Computed values

Hf0.5Zr0.5O2:(Al,Ta) in the polar Pca2₁ phase, on 6.25% and 6.25% of cation sites respectively (ε = -2% (biaxial), (001) film, Hf14Zr14Al2Ta2O64 SQS supercell, uniform P reversal, spacer and polar layers trading places) was studied in LDA (remark: not checked against measurements), where its ΔEsw (switching barrier) equals 60.5 meV per formula unit, its energy of the switched state relative to the initial state, with the dopant sites unchanged equals 9.0 meV per formula unit and its Psp (half the switching charge along c) equals 59.0 μC/cm².

Within LDA, wurtzite AlN co-doped with 2.08% C and 2.08% O on the anion sublattice (stress: 0, cell: Al48CN46O, polarization reversal path: lowest found without constraints, formula units switched: 48) (remark: not checked against measurements) is found to have a ΔEsw (switching barrier) of 81.0 meV per formula unit.

In-substituted wurtzite GaN (16.7% cation-site substitution) ((0001)-oriented film at +1% epitaxial strain, biaxial, one Ga40In8N48 special quasirandom structure, uniform switching through the hexagonal layered (h-BN-type) phase) was studied in GGA-PBEsol (remark: not checked against measurements), where its ΔEsw (switching barrier) equals 481.8 meV per formula unit, its energy of the switched state relative to the initial state, with the dopant sites unchanged equals 0.1 meV per formula unit and its Psp (half the switching charge along c) equals 124.7 μC/cm².

ZrO2:(La,Ta) in the polar Pca2₁ phase, on 6.25% and 6.25% of cation sites respectively ((001) film with εxx = εyy = -2% in the film plane, one Zr28La2Ta2O64 SQS supercell, all polar units switched together via the tetragonal phase) was studied in GGA-PBEsol (remark: not checked against measurements), where its ΔEsw (switching barrier) equals 26.3 meV per formula unit, its energy of the switched state relative to the initial state, with the dopant sites unchanged equals -6.9 meV per formula unit and its Psp (half the switching charge along c) equals 57.1 μC/cm².

yttrium-doped Hf0.25Zr0.75O2 in the polar Pca2_1 phase, Y on 6.25% of cation sites with compensating V_O on 1.56% of O sites (fully relaxed, one Zr23Hf7Y2O63 SQS, uniform switching through the tetragonal P4_2/nmc structure) was studied in GGA-PBEsol (remark: not checked against measurements), where its ΔEsw (switching barrier) equals 34.9 meV per formula unit, its energy of the switched state relative to the initial state, with the dopant sites unchanged equals 13.1 meV per formula unit and its Psp (half the switching charge along c) equals 49.1 μC/cm².

Within GGA-PBEsol, polar orthorhombic HfO2 (Pca2₁) with N on 3.12% of anion sites, charge-compensated by vacancies on 1.56% of O sites ((001) film at 0% biaxial strain (Hf32O61N2 cell), homogeneous polar-to-reversed-polar path via tetragonal symmetry) (remark: not checked against measurements) is found to have a ΔEsw (switching barrier) of 71.0 meV per formula unit, an energy of the switched state relative to the initial state, with the dopant sites unchanged of 13.4 meV per formula unit and a Psp (half the switching charge along c) of 50.5 μC/cm².

Within HSE06 on r2SCAN+rVV10 geometries, wurtzite-type GaN with beryllium substituted on 4.17% and silicon on 4.17% of the cation sites (no applied stress, one quasirandom Ga44Be2Si2N48 supercell, single-domain homogeneous reversal by way of the h-BN-type structure) (remark: not checked against measurements) is found to have a ΔEsw (switching barrier) of 483.3 meV per formula unit.

thulium-doped ZrO2 in the polar Pca2_1 phase, Tm on 6.25% of cation sites with compensating V_O on 1.56% of O sites (zero pressure, single Zr30Tm2O63 SQS realization, lowest switching path found with all atoms free to move independently, 32 f.u.) was studied in r²SCAN (remark: not checked against measurements), where its ΔEsw (switching barrier) equals 27.3 meV per formula unit.

Within HSE06 on r2SCAN+rVV10 geometries, the polar Pca2₁ phase of ZrO2 with 12.5 cat.% Ti ((111) film, in-plane biaxial strain +2%, a single quasi-random Zr28Ti4O64 configuration, best (lowest) unconstrained path found for reversing P in 32 f.u.) (remark: not checked against measurements; the polar phase is strongly distorted) is found to have a ΔEsw (switching barrier) of 4.5 meV per formula unit.

Within r²SCAN, the polar Pca2₁ phase of HfO2 with 12.5 cat.% Ce ((111) film, in-plane biaxial strain +2%, a single quasi-random Hf28Ce4O64 configuration, best (lowest) unconstrained path found for reversing P in 32 f.u.) (remark: not checked against measurements) is found to have a ΔEsw (switching barrier) of 34.3 meV per formula unit.

polar orthorhombic (Pca21) HfO2 with Ca on 3.12% of the cation sites and W on 3.12% of the cation sites (stress-free, one quasi-random Hf30CaWO64 cell, uniform polarization reversal through the tetragonal structure) was studied in r2SCAN+rVV10 (remark: not checked against measurements; probably an upper bound), where its ΔEsw (switching barrier) equals 68.1 meV per formula unit.

Within r²SCAN, wurtzite-type AlN with calcium substituted on 4.17% and tin on 4.17% of the cation sites (no applied stress, one quasirandom Al44Ca2Sn2N48 supercell, single-domain homogeneous reversal by way of the h-BN-type structure) (remark: not checked against measurements) is found to have a ΔEsw (switching barrier) of 245.2 meV per formula unit, an energy of the switched state relative to the initial state, with the dopant sites unchanged of 3.9 meV per formula unit and a Psp (half the switching charge along c) of 130.6 μC/cm².